[transition-state theory on r2SCAN+rVV10] amorphous InGaZnO₄ surface bearing 6.9 OH groups per nm², reaction O-Hf(NEtMe)3* + H2O → O-Hf(NEtMe)2(OH)* + HNEtMe (co-reactant's ligand exchange; following O-H* + Hf(NEtMe)4 → O-Hf(NEtMe)3* + HNEtMe; the grafted Hf is bonded to two O of the surface), 1.16 nm² supercell (remark: this method missed its lab check on barriers; one patch of a glass that a learned potential made; the products lie above the transition state; the reference surface relaxed to a lower form): log k (base 10, s⁻¹) referenced to the adsorbed state, T = 100 °C = 5.7, log k (base 10, s⁻¹) referenced to the adsorbed state, T = 200 °C = 7.2, log k (base 10, s⁻¹) referenced to the adsorbed state, T = 300 °C = 8.2, log k (base 10, s⁻¹) referenced to the adsorbed state, T = 400 °C = 8.9
[HSE06] Al vacancy near the SiO₂/polar-Al₀.₂₅Ga₀.₇₅N interfaces, Al₀.₂₅Ga₀.₇₅N side of interface 1 (metal face (0001), against SiO₂), 5.8 Å deep, coordinated by 4 N (remark: one site in one model): net spin moment of the cell at charge -3 = 0.00 μB, d(N–N), shortest across the vacancy in the -3 charge state = 3.49 Å
[TASK on r2SCAN geometries] Ce-doped Zn₂SnO₄ (P₄₁₂₂), 6.25% Ce_Zn, 1.5×10²¹ cm⁻³, uncharged dopants in a regular array, each next to 4 oxygen atoms, r2SCAN lattice as before doping, point symmetry 2 at the dopant, SOC ignored (remark: not checked against measurements): mean energy of the minority-spin Ce f level in the conduction band (above the valence band edge) = 5.67 eV, bottom of the minority-spin Ce f level in the conduction band (above the valence band edge) = 5.30 eV, top of the minority-spin Ce f level in the conduction band (above the valence band edge) = 6.35 eV, filling of the minority-spin Ce f level in the conduction band = 0.0 %, share on Ce of the minority-spin Ce f level in the conduction band = 84 %
[r2SCAN+rVV10] hydroxylated (0001) slab of wurtzite ZnO (bridging OH: 5.6 nm⁻²), surface Zn atom (bonded to H and 3 O; 1.1 Å below the adsorbate-free surface's top heavy atom) beside reacted SiH3(NiPr2) (split into C6H16NSi (on O) and H (on Zn)), surface coverage 0.92 nm⁻² (remark: the slab has an unscreened polarization field; other products may be lower): interatomic distance between bonded Zn and H atoms = 1.59 Å, distance from Zn to its nearest bonded O neighbour = 2.00 Å, longest Zn-O bond distance = 2.04 Å